Simulation summary

ZnAl2O4 spinel (space group Fd-3m), -1.5% uniaxial strain along [111] | r2SCAN+D3(BJ) | static ε_r 8.3; vs experimental value: unstrained ZnAl2O4 (spinel, Fd-3m): static permittivity = 8.5 (ceramic, at microwave frequency)
CaNiCuSi2 (space group I-4m2) | MS-B86bl | E_f -0.43 eV/atom